First-principles data

[GGA-PBEsol] La3TeS2(10-13) surface (P-3m1, trigonal): surface energy σ = 0.80 J/m^2
[r²SCAN] SnY6S4(130) surface (Cmcm, orthorhombic): r2SCAN molecular adsorption energy of H2 = -0.20 eV
[r²SCAN] Zn3AuSr4(104) surface (P4/mmm, tetragonal) (remark: on (104), next to Sr and Zn, at a higher saddle than the lowest, with the bond at 1.16 Å): r2SCAN transition-state energy for N2 dissociation = 0.112 eV
[HSE] MgAg2GeTe4 (I-4, tetragonal): magnetic moment = 0.00 Bohr magnetons per atom
[r²SCAN] ScPd4Au4 (I4/mmm): shear modulus μ = 51 GPa, Young modulus = 139 GPa
[r²SCAN] SnCaGeO5 (C2/c, monoclinic): elongation ratio of the Wulff shape = 1.095, equilibrium crystal shape (ECS) flatness = 1.49, percentage of total facet area from the dominant form in the equilibrium morphology = 35 %, average surface energy of the equilibrium crystal shape = 1.23 J/m^2, formation energy E_f of 5 nm NPs = -2.169 eV/atom, sphericity (Wulff construction) = 0.89
[HSE] Nb2NdO6F (Imma, orthorhombic) (remark: 4f levels left out): computed band-gap energy = 3.98 eV
[r²SCAN+U] CoCu16Y7O32 (P1, triclinic): crystal density = 6.10 g/cm³, decomposition energy (negative if stable) = 28 meV/atom
[RPBE] Pd4Sc3(14-50) surface (R-3, rhombohedral) (remark: on (14−50), C next to Pd, O to Sc, at a higher saddle than the lowest, with the bond at 1.64 Å): RPBE energy of the CO2 dissociation transition state relative to the gas-phase molecule and clean surface = -0.97 eV
[r²SCAN] Sc2N (P-3m1, trigonal): crystal density = 3.57 g/cm³, decomposition energy (negative if stable) = 50 meV/atom, cohesive energy (E_coh) = 5.70 eV/atom, DOS at the Fermi level = 0.45 per eV per atom
[r²SCAN] AlNi4Ge3 (Cm, monoclinic): mean atomic volume = 13.1 Å3/atom
[r²SCAN] Nb3P (P42/n), (210) surface: workfunction = 3.56 eV